Computed values

r2SCAN+rVV10 predicts that the (021) surface of K2Cu3Se3 (space group Cmc21) has an E_surf of 0.3 J m-2.
DFT-PBEsol predicts that the (111) surface of Mo3Tc4RuAl2 (space group P4/mmm) has an E_surf of 2.9 J m-2.
DFT-r2SCAN gives the (001) surface of TlSb2O6 (space group P42/mnm) an E_surf of 0.4 J m-2.
DFT-r2SCAN predicts that the (111) surface of Ag3Hg (space group Pm-3m) has an E_surf of 0.8 J m-2.
DFT-r2SCAN gives the (11-23) surface of Dy2Ir3Al (space group R-3m) an E_surf of 1.9 J m-2.
DFT-r2SCAN predicts that the (201) surface of Zr4O5N2 (space group Fmm2) (remark: may be polar) has an E_surf of 1.2 J m-2.
r2SCAN+rVV10 predicts that the (102) surface of NaBiSe2 (space group I41/amd) has an E_surf of 0.4 J m-2.
DFT-r2SCAN predicts that the (10-17) surface of Mg4Nb2WO12 (space group R-3) has an E_surf of 1.0 J m-2.
DFT-r2SCAN gives the (110) surface of La3InO6 (space group Cmc21) an E_surf of 0.8 J m-2.
r2SCAN+rVV10 predicts that the (111) surface of Sr2Mg2Sb3 (space group C2/m) has an E_surf of 0.6 J m-2.
DFT-r2SCAN gives the (021) surface of Co3P (space group Cmcm) an E_surf of 2.0 J m-2.
r2SCAN+rVV10 gives the (100) surface of AgTcO4 (space group I41/amd) an E_surf of 0.3 J m-2.
DFT-r2SCAN gives the (210) surface of Ni7O8 (space group Fm-3m) (remark: may be polar) an E_surf of 1.7 J m-2.
DFT-r2SCAN predicts that the (110) surface of Cu2HgSnTe4 (space group I-42m) has an E_surf of 0.3 J m-2.
DFT-r2SCAN predicts that the (001) surface of MgGaAlO4 (space group P4122) has an E_surf of 1.8 J m-2.
DFT-r2SCAN gives the (40-1) surface of La4Ir2Sn3Ge2 (space group C2/m) an E_surf of 0.8 J m-2.
DFT-r2SCAN predicts that the (0001) surface of PbNb2O6 (space group P-31c) has an E_surf of 0.3 J m-2.
r2SCAN+rVV10 gives the (100) surface of TlGeTe2 (space group P21/c) an E_surf of 0.2 J m-2.
DFT-r2SCAN predicts that the (112) surface of HgS (space group C2/c) has an E_surf of 0.2 J m-2.
DFT-PBEsol predicts that the (111) surface of Li4Mg4Pt3AuIn4 (space group P-43m) has an E_surf of 1.0 J m-2.
DFT-r2SCAN predicts that the (110) surface of Mg2Cu6Si3 (space group Ibam) (remark: perhaps lowered by a distortion) has an E_surf of 0.8 J m-2.
r2SCAN+rVV10 predicts that the (010) surface of K2PrSbS4 (space group Cm) has an E_surf of 0.6 J m-2.
r2SCAN+rVV10 gives the (001) surface of Mg4CuAg3Sb4 (space group I-4c2) an E_surf of 0.7 J m-2.
r2SCAN+rVV10 predicts that the (100) surface of BiInS2 (space group P21/m) has an E_surf of 0.4 J m-2.